Computed values

Within HSE06, Mo2CSi (P63/mmc) (on the lattice of Ti2CSi) is found to have a lowest Γ-point phonon frequency excluding acoustic modes (imaginary reported as negative) of 58.84 cm^-1.
AgHfSc2 (P4/mmm) was studied in MACE-MPA-0 (machine-learned potential), where its lowest Γ-point phonon frequency excluding acoustic modes (imaginary reported as negative) equals 83.33 cm^-1.